DFT (r2SCAN) run on V4GaGeN2 (P-6m2, No. 187) finished: plasma frequency ω_p = 3.89 eV, v_F,rms = 3.73 ×10⁵ m/s, electrical resistivity times electron MFP = 12.9 ×10⁻¹⁶ Ω m², minimum plasma frequency = 2.68 eV, Drude plasma energy (maximum over directions) = 4.38 eV, resistivity × MFP along the best axis = 9.79 ×10⁻¹⁶ Ω m²
DFT (r2SCAN) run on InGa2Sn4 (Cmmm, No. 65) finished: plasma frequency ω_p = 7.55 eV, v_F,rms = 10.8 ×10⁵ m/s, electrical resistivity times electron MFP = 9.98 ×10⁻¹⁶ Ω m², minimum plasma frequency = 6.62 eV, Drude plasma energy (maximum over directions) = 8.03 eV, resistivity × MFP along the best axis = 8.92 ×10⁻¹⁶ Ω m²